First-principles data

According to r2SCAN, the (0 1 0) Sc3Zr4CuSi5AsS5 surface (Cmcm) (slab: large) has an adsorption energy of H by r2SCAN of 0.15 eV, an adsorption energy of CO by r2SCAN of -0.70 eV and an adsorption energy of H less that of CO by r2SCAN of 0.85 eV.
According to r2SCAN, AcAl2 (I4_1/amd) has a density of 5.57 g/cm³, an energy above competing phases of 22 meV/atom, a cohesive energy of 4.02 eV/atom and a states at Fermi level of 0.67 per eV per atom.
At the r²SCAN+D4 level, lanthanum trifluoride (LaF3) (P6_3/mmc) shows a net moment of 0.00 μB/atom.
According to PBEsol, Sc4Ti3WN8 (R-3m) has an energy of formation of -1.83 eV/atom.